Within r2SCAN, the (101) surface of cotunnite-type CaH2 (Pnma) (ending in CaH over H, from the bulk band edges) is found to have an electron affinity of 1.0 eV.